Calculated properties

- Ni3IrSi8 [Pm-3m], (111) surface, no spin: RPBE work function 4.6 eV
- Pd3CdPbS2(0001) slab [R-3m]: DFT (r2SCAN) work function 4.4 eV
- ordered TiGe0.5Si0.5(012) slab [P21/m]: DFT (r2SCAN) work function 4.4 eV
- ScMg2 [Cmcm], (021) surface: DFT (r2SCAN) work function 3.4 eV
- Sr8Ga7(201) slab [P213]: DFT (r2SCAN) work function 2.6 eV
- Fe2Co3Ge(10-14) slab [P-3m1]: DFT (r2SCAN) work function 4.8 eV
- TiW(210) slab [Fd-3m]: DFT (r2SCAN) work function 3.9 eV
- tetragonal dimanganese boride(332) slab: DFT (r2SCAN) work function 4.5 eV
- VMn2B4(001) slab [Immm]: DFT (r2SCAN) work function 3.5 eV
- TcFe8(110) slab [Fmmm]: DFT (r2SCAN) work function 4.1 eV
- HfCrSi(210) slab [Pnma]: DFT (r2SCAN) work function 4.5 eV
- Gd2Tl3Sn3(111) slab [Pmmm]: DFT (r2SCAN) work function 3.7 eV